formula & space group & case & method & remark & result \\
\hline
TiN(111) with a full O layer on the sites of the next N layer and one third of the O terminated by H, versus amorphous HfO2 (6.7 OH/nm²) & - & initial uptake of tetrakis(dimethylamido)hafnium after the inhibitor trimethoxy(propyl)silane (100 Pa; a layer with a one-molecule gap in each cell wherever it stays), 10 Pa precursor partial pressure & transition-state theory on optB88-vdW//r²SCAN+rVV10 (no better than guessing on published processes) & r2SCAN+rVV10 missed its lab check on sticking probabilities; first steps on ideal surfaces, not a film's selectivity; one patch of a glass that a learned potential made; the limits are for a further step that takes 1 s or no time; this approach missed its lab check on selectivity; uptake on oxidised TiN may be too high & lower end of the estimated range of log10 of the oxidised TiN versus HfO2 uptake-rate ratio at 150 °C 2.5; upper bound of the log10 uptake-rate ratio of oxidised TiN to HfO2 at 150 °C 7.7 \\
the gas-phase reaction Si(NEt2)4 + NH3 → Si(NH2)(NEt2)3 + HNEt2 & - & - & transition-state theory on r²SCAN-D4//PBE0-D3(BJ) & not checked against measurements; the barrier from the reactants' complex may be much higher & log10 of the effective first-order rate constant in s⁻¹ for 100 Pa of coreactant at 200 °C -17.5; log10 of the effective first-order rate constant in s⁻¹ for 100 Pa of coreactant at 300 °C -14.1; log10 of the effective first-order rate constant in s⁻¹ for 100 Pa of coreactant at 400 °C -11.7 \\
surface-hydroxylated (0001) α-Al2O3 (areal density of bridging OH = 15.3 nm⁻²) & - & Al atom (bonded to 3 C, and to O of the surface) of intact adsorbed AlMe3, surface coverage 0.73 nm⁻² & HSE06 ΔSCF on r²SCAN+rVV10 geometries & not checked against measurements & aluminum 2p3/2 core-electron binding energy shift (ΔCEBE) from Al bonded to 3 C in an isolated Al(CH₃)₃ molecule -2.51 eV \\
clean W(110) surface & - & reaction [C4H10O3P]H* + MoO2Cl2 → [C4H10O3P]MoOCl2(OH)* at a full inhibitor layer of butylphosphonic acid (bound by BuPO3H2 → PC4H10O3* + ½ H2; 5.4 per nm²), 1.48 nm² supercell & r²SCAN+rVV10 & not checked against measurements; the adsorbed precursor is ionized, so this holds only at about one per cell & surface reaction barrier starting from the adsorbed state 0.63 eV \\
hydroxylated β-Ga2O3(010) (starting terminal/bridging OH = 5.8/5.8 nm⁻²) with Br substituting for OH at a coverage of 11.6 Br nm⁻² & - & reaction OH(surface) + HBr(g) → Br(surface) + H2O(g), 1.37 nm² surface cell & RPBE//r²SCAN+rVV10 & not checked against measurements; a rebuilt layer, which a real surface needn't reach & mean energy change of the reaction on going from zero to this coverage -0.13 eV; mean ΔE_rxn from 8.7 nm⁻² up to this coverage 0.18 eV \\
polar orthorhombic (Pca21) Hf0.5Zr0.5O2 with In on 6.25% of the cation sites and Ta on 6.25% of the cation sites & - & stress-free, one quasi-random Hf14Zr14In2Ta2O64 cell & r²SCAN+rVV10 & - & tr(ε^S)/3 (static, relative) 23.1; low-frequency dielectric constant along [100], the long axis, at constant strain 20.2; static dielectric tensor component ε22 at constant strain 25.0; static k value along the polar c axis at fixed strain 24.0 \\
gas-phase dissociative ionization e⁻ + Rh(Me-amd)(C2H4) → Rh(C2H4)⁺ + Me-amd + 2 e⁻ & - & Me-amd: N,N'-dimethylacetamidinato & B2GP-PLYP-D3(BJ)//ωB97X-D3(BJ) & not checked against measurements & 0 K thermochemical limit for the reaction 10.56 eV \\
gas-phase dissociation P(CF3)3⁺ → P(CF3)2⁺ (rearranged) + CF3 & - & - & ωB97M-V//ωB97X-D3(BJ) & not checked against measurements & D(0 K) 0.75 eV \\
wurtzite CdSe & P6_3mc & Cr(i) & r²SCAN+rVV10 with HSE06 band edges & a lower state may be missing & zero-phonon line for hole capture in charge state +1 0.83 eV; dFC (hole capture, initial charge state +1) 0.48 eV; avg. phonon energy (h⁺ capture at q = +1) 14 meV; lower limit on the Huang–Rhys factor for hole capture by a center of charge +1 34.3; classical barrier for nonradiative hole capture in charge state +1 0.06 eV \\
orthorhombic Ni1 Si1 & Pnma & randomly located nitrogen interstitial defects (N_i), 3.1 for every 100 atomic sites of the perfect crystal & PBEsol & a cell changed shape, which a film might not allow & shortest N–N distance 2.80 Å; shortest N–Ni distance 1.87 Å; shortest N–Si distance 1.71 Å; shortest Ni–Ni distance 2.52 Å; shortest Ni–Si distance 2.17 Å; shortest Si–Si distance 2.52 Å \\
L12 MgAg3 & - & after r2SCAN structural relaxation & HSE06 + Boltzmann transport with a constant mean free path & not checked against measurements & Δρ⊥/ρ0 (orbital, averaged over three axes, Bλ = 100 T·nm) 2.4 %; Δρ⊥/ρ0 (orbital, averaged over three axes, Bλ = 1000 T·nm) 40 %; longitudinal orbital magnetoresistance Δρ/ρ at Bℓ = 100 T nm, averaged over three axes 0.97 %; longitudinal orbital magnetoresistance Δρ/ρ at Bℓ = 1000 T nm, averaged over three axes 13 % \\
molybdenite (MoS2) & P6_3/mmc & C(Mo) & r²SCAN+rVV10 & - & Bader charge on C for defect charge state q = -1 -0.27 e; Bader charge on C for defect charge state q = -2 -0.27 e \\